First-principles data

amorphous InGaZnO4 of low density (4.75 g/cm³), O atom (neighbours Zn at 1.85 Å (which has 3 O), In at 2.06 Å (5 O), In at 2.15 Å (5 O); 3.59 Å from the defect) at an O vacancy holding one H (charge 0; as H on metal; the missing O was bonded to 2 In and 1 Zn; nearest metals In at 1.6 Å, Zn at 2.4 Å, In at 2.4 Å, Ga at 3.0 Å and In at 3.7 Å) by LAK on r²SCAN geometries (remark: not checked against measurements; a learned potential made the glass; it may ionize in a larger cell; this form is never the stable one in HSE06) -> isotropic hyperfine interaction constant of the ¹⁷O nucleus -64.0 MHz, smallest-magnitude principal value of the ¹⁷O hyperfine tensor -52.5 MHz, ¹⁷O hyperfine tensor eigenvalue of second-largest magnitude -52.9 MHz, principal ¹⁷O HFCC (largest in magnitude) -86.5 MHz